First-principles data

compound; space group; case; experiment; method; remark; result
O3 Sc2(0001); R-3c; film thickness 9.4 Å; bulk O3 Sc2 (Ia-3): band gap = 6.0 eV (approximate); vdW-DF2; -; calculated smallest direct gap 4.179 eV
Al1 O4 P1(001); P2₁; film thickness 4.5 Å; -; DFT (PBEsol); -; electron affinity 2.6 eV
Hf3 O8 Sn1; Fmm2; -; -; MACE-MPA-0 (machine-learned potential); doubtful: this method may have relaxed the cell to another structure than the given one; volume 11 Å³ per atom
Ga2 In1 N12 Sc8 Y1; C2/m; -; -; r²SCAN+D3(BJ)-ATM+SOC; doubtful: it includes the strain energy of another functional's geometry; energy of formation -1.6 eV per atom